First-principles data

compound; symmetry; theory; remark; magnetic moment [μB/atom]
tetragonal Be2SnSiAs4; I-4; r2SCAN meta-GGA; -; 0.00
natrochalcite-type NaNi2H3S2O10; -; r²SCAN+U; the magnetic order is undecided; 0.22